First-principles data

[DFT-PBEsol] orthorhombic Ag₅BiS₄ (Cmc2₁): ρ = 7.230 g/cm3, average nearest-neighbor distance ⟨dNN⟩ = 2.488 Å, cell parameter a = 7.803 Å, b lattice parameter = 12.18 Å, c = 8.474 Å, Bi-site bond length averaged over the 3 nearest neighbours = 2.590 Å
[WC] monoclinic LuInGa₂O₆ (Cm): electron effective mass m* = 0.24 m_e